## SiH<sub>3</sub>CH<sub>3</sub> on the CH<sub>3</sub>-modified NbSi<sub>2</sub>(10-12) slab (silicon termination, initial CH<sub>3</sub> surface density 7.8 per nm²), lateral cell area: 1.53 nm²
rev-vdW-DF2 results
remark: this method missed its lab check on clean surfaces; the surface itself rearranges; may include a further rebuilding of the surface; it binds differently on the clean surface
ΔE<sub>ads</sub> relative to the clean surface (positive = weaker adsorption): 0.60 eV

## hydroxylated α-cristobalite SiO<sub>2</sub>(101) (single silanols, 4.9 OH/nm²), band of the Mo-O stretch of O bonded to Mo and Si (mixed with the Si-O stretch of O bonded to Mo and Si; one mode per cell) at the reacting site before the step O-MoCl4* + AlMe3 → O-MoMeCl3* + AlMe2Cl (earlier: MoCl5 binds at O-H and loses Cl as HCl), A<sub>cell</sub> = 1.6 nm²
DFT (PBEsol) results
mean length of the bonds involved in the stretch: 1.792 Å

## Si<sub>3</sub>N<sub>4</sub>, struck N lattice atom, β-Si<sub>3</sub>N<sub>4</sub>, 3-fold-axis site, 3-coordinated (Si), 182 atoms at 0 K, PKA driven about 3° off a bond line toward the neighbour on it, 3° from the nearest bond, 87° from [0001], 0.1 Å impact parameter on the Si atom 1.7 Å ahead, single MD trajectory, E<sub>R</sub> = 51.4 eV
r2SCAN molecular dynamics results
PE at 2.54 fs, referenced to the perfect lattice: 19.00 eV
PE at 3.43 fs, referenced to the perfect lattice: 34.32 eV
PE at 5.1 fs, referenced to the perfect lattice: 22.46 eV
PE at 7.76 fs, referenced to the perfect lattice: 5.84 eV
PE at 11.38 fs, referenced to the perfect lattice: 6.74 eV
PE at 17.53 fs, referenced to the perfect lattice: 12.55 eV

## SiH<sub>4</sub>* → SiH<sub>3</sub>* + H* on Ru/Si-terminated RuSi(110) (CsCl-type) with 13.4 O per nm² already adsorbed, lateral cell area: 0.97 nm²
r2SCAN+rVV10//rev-vdW-DF2 results
remark: the same calculation in rev-vdW-DF2 missed its lab check on clean surfaces' barriers; the layer has a lower arrangement that the search missed; the surface itself rearranges; counts from the reactant's rearranged layer; the top may be too high, as its layer is in a higher form than the reactant's; may include a further rebuilding of the surface; DFT didn't follow the whole path; an earlier saddle may be higher
transition-state energy referenced to the vapor-phase reactant: 0.01 eV

## non-crystalline Co<sub>35</sub>Ti<sub>65</sub>, melt-quench structure, spins initialised parallel
LDA on PBEsol geometries results
remark: a learned potential made the glass
electronic DOS N(ε<sub>F</sub>) per atom: 1.2 states/(eV atom)

## Ta (P4<sub>2</sub>/mnm), Zn<sub>i</sub>
DFT (r2SCAN) results
QTAIM atomic charge q(Zn): -0.97 e
local magnetic moment on Zn: 0 Bohr magnetons
V<sub>rel</sub>: 17.0 Å³
shortest Zn-Ta interatomic distance: 2.35 Å

## clean α-Al<sub>2</sub>O<sub>3</sub>(1-102) surface, ordered monolayer of the carboxylic acid C11H5F17O2 (R-COOH → RCOO* + H*, R = 1H,1H,2H,2H-perfluorodecyl, H* on a surface anion), Γ = 2.05 molecules nm⁻², 1/cell
rev-vdW-DF2 results
number of gauche defects in the tails: 1 per cell
mean molecule–substrate bond count: 2 per molecule
mean bond length between adsorbate O and surface Al: 1.92 Å

## AlN (P6<sub>3</sub>mc), ordered alloy with Y substituting for 1 of 4 Al atoms, WZ structure, P3m1 Al<sub>3</sub>YN<sub>4</sub> cell, charge state q = 0, Y substituted on whole (0001) planes, tension ∥ [0001], other σ<sub>ij</sub> = 0
DFT (PBEsol) results
remark: the cell distorts with no load, and only one orientation of that was followed; a plane has slipped, so the cell is no longer wurtzite
Cauchy stress at 14.1% tensile strain: 32.8 GPa